{"compound": "Li3Ni2SbO6", "space_group": "C2/m", "method": "GW (G0W0@r2SCAN)", "calculated band gap [eV]": 4.60}
{"compound": "Ra2GdAmO6", "space_group": "Fm-3m", "method": "r2SCAN", "calculated band gap [eV]": 1.69}
{"compound": "Bi3InSn2Se8", "space_group": "C2/m", "method": "GW (G0W0@r2SCAN)", "calculated band gap [eV]": 0.76}
{"compound": "Mg2HgCdS4", "space_group": "I-42m", "method": "r2SCAN", "calculated band gap [eV]": 2.03}
{"compound": "Na2S·5H2O", "space_group": "Cmcm", "method": "HSE06", "calculated band gap [eV]": 4.75}
{"compound": "Rb2HgCdSb2", "space_group": "P-6m2", "method": "HSE06", "calculated band gap [eV]": 0.00}
{"compound": "BiP3O9 (bismuth metaphosphate)", "space_group": "C222_1", "method": "HSE06", "calculated band gap [eV]": 6.46}
{"compound": "cubic perovskite strontium metasilicate", "method": "GW (G0W0@r2SCAN)", "calculated band gap [eV]": 5.88}
{"compound": "Na2In2B2P4O16(OH)2", "space_group": "P2_1/c", "method": "HSE06", "calculated band gap [eV]": 6.38}
{"compound": "cubic perovskite BaPaO3", "method": "r2SCAN", "calculated band gap [eV]": 0.29}
{"compound": "K2SrMnF6", "space_group": "P21/c", "method": "r2SCAN+U", "calculated band gap [eV]": 3.90}
{"compound": "Y4C7", "space_group": "P2_1/c", "method": "HSE06", "calculated band gap [eV]": 1.18}
{"compound": "WCr4Pt", "space_group": "F-43m", "method": "r2SCAN", "calculated band gap [eV]": 0.00}
{"compound": "Ti2PtSi2", "space_group": "P4/mbm", "method": "r2SCAN", "calculated band gap [eV]": 0.00}
{"compound": "Gd6CoCl10", "space_group": "P-1", "method": "HSE06", "calculated band gap [eV]": 0.91}
{"compound": "Mn3GeBr8", "space_group": "R-3m", "method": "HSE06", "calculated band gap [eV]": 3.79}
{"compound": "YFe2O4", "space_group": "C2/m", "method": "HSE06", "calculated band gap [eV]": 0.87}
{"compound": "Cs2RbTbCl6", "space_group": "P2_1/c", "method": "HSE06", "remark": "4f levels left out", "calculated band gap [eV]": 6.79}
{"compound": "Sr3Mn2NbO9", "space_group": "P-3m1", "method": "HSE06", "calculated band gap [eV]": 1.65}
{"compound": "Mg2ZrN2", "space_group": "P-3m1", "method": "HSE06", "calculated band gap [eV]": 0.00}
{"compound": "KNa2CeI6", "space_group": "R3", "method": "HSE06", "calculated band gap [eV]": 4.30}
{"compound": "Rb4Pu3HfS8", "space_group": "R-3m", "method": "HSE06", "calculated band gap [eV]": 0.00}
{"compound": "HgMnF6", "space_group": "R-3", "method": "HSE06", "calculated band gap [eV]": 4.36}
{"compound": "C14H12MnN2O6", "space_group": "P2_1/c", "method": "r2SCAN+rVV10", "calculated band gap [eV]": 0.98}